{"formula": "LaPt₅", "sg": "P6/mmm", "case": "(101̄1)-oriented surface", "xc": "r2SCAN", "surface energy [J/m2]": 1.81}
{"formula": "AgSbBr₄", "sg": "C2/c", "case": "neutral missing antimony atom, Sb-rich", "xc": "r2SCAN+rVV10", "ΔEf [eV]": 3.38}
{"formula": "Ca₂CoNi₂As₃", "sg": "Immm", "xc": "r2SCAN", "shear modulus μ [GPa]": 52, "Young's modulus (Y) [GPa]": 131}
{"formula": "Ag₁₆TiGe₇O₂₄", "sg": "P1", "case": "(110)-oriented surface", "xc": "r2SCAN", "remark": "may be polar", "surface energy [J/m2]": 0.80}
{"formula": "Sr₃Al₃NbSi₂O₁₄", "sg": "P321", "xc": "HSE06", "theoretical bandgap [eV]": 5.73}
{"formula": "Pd₃Bi₂S₂", "sg": "I2₁3", "xc": "r2SCAN", "shear modulus μ [GPa]": 16, "Young's modulus (Y) [GPa]": 44}
{"formula": "WFeB", "sg": "Pnma", "case": "(210)-oriented surface", "xc": "r2SCAN", "E_ads of COOH (r2SCAN) [eV]": -1.75, "E_ads of HCOO (r2SCAN) [eV]": -2.62, "ΔEad(COOH) − ΔEad(HCOO) from DFT with r²SCAN [eV]": 0.865}
{"formula": "MgZn₂Te₃", "sg": "Cc", "xc": "QSGW with the vertex", "vertex-corrected QSGW band gap [eV]": 3.13, "minimum direct band gap from QSGW with vertex corrections [eV]": 3.13}
{"formula": "PbSn2Te3", "sg": "P-3m1", "xc": "r2SCAN+rVV10", "area fraction of {0001} facets in the Wulff shape [%]": 0.9}
{"formula": "Mg₂Sn₃O₈", "sg": "P6₃mc", "xc": "HSE06", "theoretical Eg (direct) [eV]": 3.96}
{"formula": "GdAu₂", "sg": "I4/mmm", "xc": "r2SCAN", "shear modulus μ [GPa]": 34, "Young's modulus (Y) [GPa]": 91}
{"formula": "Nb₂S", "sg": "P4/nmm", "xc": "r2SCAN+rVV10", "magnetization M [Bohr magnetons per atom]": 0.00}
{"formula": "Rb₆OBr₄", "sg": "R3̄c", "xc": "r2SCAN+rVV10", "bulk modulus [GPa]": 15}
{"formula": "Sc₄AgZn₃", "sg": "R3̄m", "case": "(022̄1)-oriented surface", "xc": "r2SCAN", "vacuum work function [eV]": 3.39}
{"formula": "LaHgGa", "sg": "P63mc", "case": "(0001) surface", "xc": "r2SCAN", "remark": "on the La side of (0001), next to La", "r²SCAN barrier height Eb for dissociative chemisorption of gaseous CH₄ [eV]": 0.681, "dissociation barrier of adsorbed CH₄ (r2SCAN) [eV]": 0.81, "ETS for CH₄ dissociation in r2SCAN [eV]": 0.68, "EFS(CH₄ dissociation, adjacent fragments, r²SCAN) [eV]": -0.50}
{"formula": "BaMg6Ge2", "sg": "P4/mmm", "case": "compare: mixture", "xc": "RPBE", "volume V from the Hammer–Hansen–Nørskov functional (RPBE) [Å³/atom]": 25.14, "ΔEf (RPBE) [eV atom⁻¹]": -0.247}
{"formula": "Zr₂SeS₂", "sg": "C2/m", "xc": "r2SCAN+rVV10", "bulk modulus [GPa]": 82}
{"formula": "ZrFe₂SiC", "sg": "Cmcm", "case": "(111)-oriented surface", "xc": "r2SCAN", "surface energy [J/m2]": 2.35}
{"formula": "Na₂BeSnS₄", "sg": "I4̄", "case": "(100)-oriented surface", "xc": "r2SCAN", "surface energy [J/m2]": 0.39}
{"formula": "V₄W₅Mo₂", "sg": "C2/m", "xc": "r2SCAN", "density [g/cc]": 13.35, "E_hull (compound itself excluded from the hull) [meV/atom]": 10, "crystal binding energy relative to isolated atoms [eV atom⁻¹]": 6.44, "DOS at the Fermi level [per eV per atom]": 0.51}
{"formula": "Zn2PN3", "sg": "Cmc21", "xc": "HSE06+D3", "magnetization M [Bohr magnetons per atom]": 0.00}
{"formula": "trigonal tellurium", "sg": "P3₁21", "case": "copper in an interstitial position", "xc": "a hydrogen-like model (on r2SCAN+rVV10's band mass)", "remark": "a hydrogen-like estimate", "position of the defect's donor level below E_CBM [eV]": 0.00, "depth of the defect's deepest level from the nearer band edge [eV]": 0.00}
{"formula": "ZrSiO₃", "sg": "R3̄", "xc": "r2SCAN+U+rVV10", "theoretical Eg (direct) [eV]": 1.93}
{"formula": "Zr₃TaN₂", "sg": "Cmcm", "xc": "HSE06", "theoretical bandgap [eV]": 0.00}